Task: estimate the r2SCAN result for Be5Ga2N2S5 (space group R3m).
Answer: volume 13.3 Å³/atom

Q: What does r²SCAN0 give for Y2W3O12 (space group No. 2)?
A: The volume is 16.3 Å³/atom.

Task: estimate the r2SCAN result for a (101)-oriented surface of beta-PdZn (space group No. 123).
Answer: work function 4.73 eV

Task: estimate the r2SCAN result for Li2LaY2Ga (space group P4/mmm) (remark: the magnetic order is undecided).
Answer: largest atomic moment 0.11 μB, magnetisation 0.04 T, size of the spin polarisation at Fermi level 3 % and lead of parallel spins over the best other order 2 meV per magnetic atom

Task: estimate the evGW0 from r²SCAN result for zinc-blende AlAs.
Answer: least direct gap by evGW0 3.29 eV
As measured, it has a smallest direct gap of 3.1 eV (zincblende, low temperature).

Task: estimate the HSE06 result for M-fergusonite PrNbO4.
Answer: energy of formation -3.22 eV/atom

Task: estimate the r2SCAN result for FeCo4Ni2CuB4 (space group No. 6).
Answer: volume 8.8 Å³/atom

Task: estimate the r²SCAN, with independent particles result for ScCuSn (space group No. 216).
Answer: film's extinction coefficient k at 365 nm 2.44 and film's refractive index n at 365 nm 2.88

Task: estimate the r²SCAN+rVV10 result for SbOF (space group No. 14).
Answer: density 5.47 g/cm³, energy above competing phases -8 meV/atom and cohesive energy 4.12 eV/atom

Q: What does r²SCAN+rVV10 give for CaSnN2 (space group I-42d)?
A: The volume is 15.5 Å³/atom.

Task: estimate the r2SCAN result for Y4BS3 (space group No. 221).
Answer: net moment 0.00 μB/atom

Q: What does r2SCAN give for LaCuO2 (space group P63/mmc) (temperature: 300)?
A: The lattice thermal conductivity along c at 300 K by the Boltzmann equation in r2SCAN is 15.44 W/(m K).

Task: estimate the Boltzmann equation in r²SCAN+rVV10, with Zr's mass set to 47.9 result for Ru2ZrSn (space group Fm-3m) (temperature: 300, mass of: Zr, mass: 47.9) (remark: without scattering by electrons).
Answer: mean lattice thermal conductivity at 300 K by the Boltzmann equation in r2SCAN, with one element's mass changed 22.64 W/(m K), lattice thermal conductivity in its best direction at 300 K by the Boltzmann equation in r2SCAN, with one element's mass changed 22.64 W/(m K), lattice thermal conductivity in its worst direction at 300 K by the Boltzmann equation in r2SCAN, with one element's mass changed 22.64 W/(m K), ratio of the best direction's lattice thermal conductivity to the worst's at 300 K by the Boltzmann equation in r2SCAN, with one element's mass changed 1.00, mean lattice thermal conductivity with one isotope of each element at 300 K by the Boltzmann equation in r2SCAN, with one element's mass changed 26.81 W/(m K) and lattice thermal conductivity along a at 300 K by the Boltzmann equation in r2SCAN, with one element's mass changed 22.64 W/(m K)

Task: estimate the r2SCAN result for Ti2Nb2C3Cl2 (space group P-3m1).
Answer: phonon-limited resistivity at 300 K along the best direction in r2SCAN 57.42 μΩ cm, ratio of the highest to the lowest resistivity by direction in r2SCAN 46.00, phonon-limited resistivity at 77 K by Ziman's formula in r2SCAN 10.98 μΩ cm, rise of the phonon-limited resistivity with temperature at 300 K in r2SCAN 0.399 % per K, Drude lifetime of the electrons at 300 K in r2SCAN 4.4 fs and plasma energy in r2SCAN 3.61 eV

Task: estimate the r2SCAN result for Na5(CN2)2(N3) (space group No. 139).
Answer: volume 13.0 Å³/atom

Q: What does HSE06 give for CdZn2Se2Br2 (space group No. 115)?
A: The calculated least direct gap is 2.70 eV.